Calculated properties

Within PW91, Si on the C site in Zr<sub>2</sub>CSn MAX phase (1/8 substitution) (remark: doubtful: it includes the strain energy of another functional's geometry) is found to have a ΔE<sub>sub</sub> of 2.1 eV.
Within DFT-PBE, Li substituting for Mg in MgCu4Sn (space group F-43m) (1 in 4) is found to have a ΔE<sub>sub</sub> of 0.0 eV.
Zn on the Al site (next to 8 Al and 4 Nb) in TiNbAl<sub>6</sub> (space group P4/mmm) (1/24 substitution) was studied in MACE-MPA-0 (machine-learned potential), where its ΔE<sub>sub</sub> equals 0.6 eV.
Fe on the Ru site in RuB<sub>2</sub> (ruthenium diboride) (space group Pmmn) (1/8 substitution) was studied in DFT (r2SCAN), where its ΔE<sub>sub</sub> equals 0.8 eV.